DFT results

HSE gives a N-on-B antisite (N_B) in cubic BN (charge +1, spin 1/2, about C3v symmetry, nucleus: B with 4 N at 1.51 to 1.57 Å, 1.51 Å from the atom with the most spin, mean of 3 alike) (remark: the sign means little, as η is near 1) a ¹¹B quadrupolar coupling constant C_Q of -0.31 MHz and a η_Q of 0.91.